## wurtzite GaAs (P63mc), Sn on Ga's site
HSE06 results
transition level above valence band (+1/0): 1.34 eV
transition level below conduction band (+1/0): 0.00 eV
measured: GaAs (F-43m): defect level below the conduction band = 0.005817 eV (for Sn, donor), defect level below the conduction band = 5.8 meV, or 0.0058 eV (for Sn, donor, Ga site)

## tetragonal BeP4Si2Zn (I-4), (101)-oriented surface, terminated by a half layer of Zn over P
r2SCAN results
mean surface energy: 1.37 J/m²
mean tensile surface stress averaged over directions: 0.5 N/m

## chalcopyrite AgGaSe2 (I-42d), interstitial Se, in the growth that favours it most
r2SCAN with HSE06 band edges results
formation energy with Fermi level at valence band top (charge +2): 1.40 eV
formation energy with Fermi level at valence band top (charge +1): 1.28 eV
formation energy with Fermi level at valence band top (charge 0): 1.64 eV
formation energy with Fermi level at valence band top (charge -1): 3.85 eV

## monoclinic Al2As4Ba2Mg (C2/m), (001)-oriented surface, terminated by Ba over As
r2SCAN+rVV10 results
remark: The ionisation energy lies outside the usual range, so it may be wrong
surface energy: 0.8 J/m²

## monoclinic Ba4ErO12Ru3 (Cm), (11-1)-oriented surface, terminated by BaO over BaO, from the bulk band edges
r2SCAN results
remark: 4f levels left out
ionization potential: 2.7 eV

## orthorhombic cesium lead bromide, (001)-oriented surface, terminated by a half layer of Br over Pb
r2SCAN+rVV10 results
outer atoms move out from slab middle (Br): -0.18 Å

## tetragonal hafnium silicate (HfSiO4) (I41/amd), nearest-neighbor F_O–Ti_Hf pair
PBE0 results
remark: some electrons of F_O–Ti_Hf(-4) may be the host's own
transition level above valence band (-3/-4): 7.55 eV

## K4ZnBi2 (C2221), (010) surface, ending in half a plane of K over K2Zn
r2SCAN+rVV10 results
outer atoms move out from slab middle (K): -0.32 Å